rev-vdW-DF2 predicts that orthorhombic SbCoO2S [Pmm2] (at 4.5 GPa) has a unit-cell edge length a of 3.467 angstrom, a b lattice parameter of 4.159 angstrom, a lattice constant c of 4.753 angstrom, a ρ of 5.931 g/cm³, an avg. NN distance rNN of 2.015 angstrom and an average nearest-neighbor distance at the 8-coordinate Sb site of 2.641 angstrom.